DFT results

r2SCAN ΔSCF predicts that Al replacing Si neighboring C replacing O (AlSi–CO) in α-quartz silicon dioxide (charge +3, atom: O with 1 C at 1.12 Å, part of the defect) (remark: such values missed their lab check) has an initial-state component of the oxygen 1s XPS chemical shift, referenced to the defect-free host of 6.93 eV.
r2SCAN ΔSCF on r2SCAN+rVV10 geometries predicts that an O atom (bonded to H and C) of intact adsorbed acetic acid on clean α-Al<sub>2</sub>O<sub>3</sub>(0001) slab (surface coverage 0.73 nm⁻²) (remark: at best metastable, as a reacted form is lower) has an O 1s BE shift from the substrate line (initial-state part only) of 4.38 eV.